DFT results

Within DFT-PBEsol, InGa2P3 (P3m1) is found to have an energy of formation of -0.3 eV/atom.
Within PET-OMat-S (machine-learned potential), thallium antimony telluride (P4/mmm, #123) is found to have an energy of formation of 0.0 eV/atom.